First-principles data

r2SCAN meta-GGA predicts that the (011) surface of Sr8Cu3In4N5 (space group Immm) (ending in Sr over In) has a WF of 2.94 eV.